First-principles data

[HSE06 at r2SCAN's lattice] wurtzite AlN in #186, substitutional silicon on the aluminum site complexed with substitutional lithium on the aluminum site (Si_Al–Li_Al), C1 geometry, q = 0: defect bond length d_Si-N (shortest) = 1.712 Å, average distance between the defect Li atom and 3 neighboring N atoms = 1.970 Å